When ordered NbMoS2.5Se1.5 in #1 is calculated with rVV10, the density of states within about 0.4 eV of the Fermi energy is 0.609 states/eV per atom.
We ran PBEsol+D3(BJ) on neutral antisite Ga on the Sb sublattice in Ca4GaSb in #123 (supercell size: 24 atoms) and found that its density of states within about 0.4 eV of the Fermi energy is 0.655 states/eV per atom.